First-principles data

Calculations on an O atom (bonded to 3 In at 2.06 to 2.11 Å) (the higher in coupling of 2 such) in amorphous In-Ga-Zn-O (In:Ga:Zn = 10:1:1) (quenched structure 1, no defects) with LAK on r2SCAN geometries (remark: such values missed their lab check; a learned potential made the glass) yield a ¹⁷O NMR quadrupolar coupling parameter C_Q of 5.56 MHz.

Calculations on a single Rh adatom on Rh(111) at an Cl coverage of 0.25 ML with RPBE (remark: the same calculation in r2SCAN+rVV10 missed its lab check on metal adatoms; the added element's arrangement is assumed) yield an E_ads (vs. isolated atom, negative = bound) of -3.872 eV.